| Crystal | System | Functional | Remark | Result |
|---|---|---|---|---|
| baddeleyite-type HfO2 | P_O, O site with 3 Hf ligands, mean bond length 2.08 Å, net spin moment 0 μB when the charge is +3 and 1 μB when it is +2, metastable geometry at charge +3 | HISS | it has rearranged away from the named sites; one charge is never the lowest (negative U); such values missed their lab check | E_em^vert (e⁻ capture, initial q = +3) 1.32 eV; vertical excitation energy from the defect level to the CBM, initial charge state +2 5.28 eV |
| gaseous TiClI⁻ | quartet, anion of: chloroiodotitanium | ωB97X-D3(BJ) | a ground state's spin is unsure | ω_harm (mode 1 of 4, numbered by increasing wavenumber) 33 1/cm; ω_harm (mode 2 of 4, numbered by increasing wavenumber) 33 1/cm; ω_harm (mode 3 of 4, numbered by increasing wavenumber) 170 1/cm; ω_harm (mode 4 of 4, numbered by increasing wavenumber) 346 1/cm |